When TiBeN2 in No. 164 is calculated with DFT-r2SCAN, the magnetic moment per atom is 0.0 μB/atom.
We ran r²SCAN+rVV10 on Mg(OH)2·H2O in No. 1 and found that its magnetic moment per atom is 0.0 μB/atom.
We ran DFT-PBEsol on W7Fe3N12 in No. 12 (remark: the magnetic order is undecided) and found that its magnetic moment per atom is 0.4 μB/atom.
We ran DFT-r2SCAN on CoFe3B4 in No. 25 and found that its magnetic moment per atom is 0.3 μB/atom.
We ran DFT-r2SCAN on PbPdTh in No. 186 and found that its magnetic moment per atom is 0.0 μB/atom.
We ran DFT-r2SCAN on Mn4Sb3As in P-6m2 and found that its magnetic moment per atom is 1.9 μB/atom.
When NH4Cl in No. 160 is calculated with DFT-PBE, the magnetic moment per atom is 0.0 μB/atom.
We ran r²SCAN+rVV10 on K2SbAs3Te2 in No. 2 and found that its magnetic moment per atom is 0.0 μB/atom.
When Ti2Co3Na4O10 in No. 2 is calculated with r²SCAN+U, the magnetic moment per atom is 0.1 μB/atom.
We ran r²SCAN+rVV10 on In2PtI8 in No. 12 and found that its magnetic moment per atom is 0.0 μB/atom.
We ran PBE+U on MnO in No. 119 and found that its magnetic moment per atom is 0.0 μB/atom.
When CrOCl in No. 59 is calculated with r²SCAN+U (remark: the magnetic order is undecided), the magnetic moment per atom is 1.0 μB/atom.
When rock salt AgCl in No. 225 is calculated with r²SCAN+rVV10, the magnetic moment per atom is 0.0 μB/atom.
When PdPtF6 in R-3 is calculated with DFT-r2SCAN, the magnetic moment per atom is 0.2 μB/atom. As measured, PdPtF6 (R-3) has a saturation moment per atom of 0.212 μB (LiSbF6 type, 4.2 K, magnetization vs 1/H).
We ran DFT-r2SCAN on BiCa2SrN in No. 123 and found that its magnetic moment per atom is 0.0 μB/atom.
When GdSr2NaTe4 in No. 139 is calculated with DFT-r2SCAN, the magnetic moment per atom is 0.0 μB/atom.